Simulation summary

crystal	space group	system	measured	method	remark	E$_{form}$ [eV atom⁻¹]
Pd$_{3}$AgCu$_{2}$	P$\bar{3}$m1	-	-	HSE06 hybrid DFT	doubtful: it includes the strain energy of another functional's geometry	-0.14
KNaC$_{2}$	Pnma	-	-	DFT (PBEsol)	-	0.28
Nb$_{5}$Te$_{4}$	I4/m	-	-	SOGGA	doubtful: it includes the strain energy of another functional's geometry	-0.43
SrMg2CrN4	Pmn21	-	-	HSE06 hybrid DFT	-	-0.63
LaZrNi$_{2}$Ge$_{2}$	P$\bar{3}$m1	-	-	r2SCAN meta-GGA	-	-0.81
MoVS$_{3}$Se	Cm	nanosheet, 1 layer	-	HSE06+D3(BJ)	doubtful: it includes the strain energy of another functional's geometry	-0.80
La2Os4GaCu3C2	I4mm	-	-	r2SCAN+SOC	doubtful: it includes the strain energy of another functional's geometry	-0.13
MnNi$_{6}$Ga	P$\bar{6}$m2	-	-	PET-OMat-S (machine-learned potential)	-	-0.18
HfNi2Ru4Zn	Amm2	-	-	r2SCAN meta-GGA	-	-0.06
Ta2WB6	R-3m	-	-	DFT (PBEsol)	-	-0.51
Pd$_{3}$Ni$_{5}$	R$\bar{3}$m	-	-	r2SCAN meta-GGA	doubtful: it includes the strain energy of another functional's geometry	0.07
Hg$_{2}$SeTe	R3m	-	-	HSE06 hybrid DFT	-	-0.28
MnP-type PdSi	-	-	formation enthalpy -54 kJ/mol	DFT-LDA	doubtful: it includes the strain energy of another functional's geometry	-0.61
CaB$_{4}$	Pnma	-	-	MACE-MPA-0 (machine-learned potential)	-	-0.24
TaNbC$_{2}$	I4$_{1}$/amd	-	-	r2SCAN+SOC	-	-0.72
CdHgZn2Te2Se2	Pm	-	-	GAM	-	-0.31
NaLi$_{2}$MoO$_{3}$F$_{3}$	R3	-	-	DFT-LDA	-	-2.83
Co2SnGe	P21/c	-	-	DFT-LDA	doubtful: it includes the strain energy of another functional's geometry	-0.24
MgAlInTe4	Ama2	-	-	DFT (PBEsol)	-	-0.45
ZrSe$_{2}$	Pca2$_{1}$	-	-	DFT (PBEsol)	-	-1.24
Ca$_{2}$In$_{2}$S$_{5}$	P$\bar{3}$m1	-	-	rSCAN	doubtful: it includes the strain energy of another functional's geometry	-1.49
CoPt$_{2}$Ni	Pmm2	-	-	DFT (PBEsol)	-	-0.04
Pt$_{4}$NiAlCo$_{4}$	Cmmm	-	-	PET-OMat-S (machine-learned potential)	-	-0.25
CoCu$_{8}$	I4/mmm	-	-	HSE06 hybrid DFT	doubtful: it includes the strain energy of another functional's geometry	0.02
K$_{2}$PbSSe	P2$_{1}$/m	-	-	HSE06 hybrid DFT	-	-0.97
In$_{2}$Te	Cmcm	-	In2Te (phase not stated): formation enthalpy -19 kcal/mol (298 K)	r2SCAN meta-GGA	-	-0.26
RuPd$_{3}$Si$_{3}$Ge	Pm	-	-	optPBE-vdW	-	-0.44
La2AgCu	Pmc21	-	-	HSE06 hybrid DFT	doubtful: it includes the strain energy of another functional's geometry	-0.22
Ba$_{2}$WO$_{5}$	Pnma	-	-	r2SCAN+D3(BJ)	-	-2.99
Hf$_{3}$RhCo$_{2}$	Cmmm	-	-	r2SCAN meta-GGA	-	-0.48
Cd5S2Se2Te	Cm	-	-	SCAN+rVV10	doubtful: it includes the strain energy of another functional's geometry	-0.65
CaMgTe$_{2}$O$_{8}$	P$\bar{3}$m1	-	-	DFT (PBEsol)	-	-1.58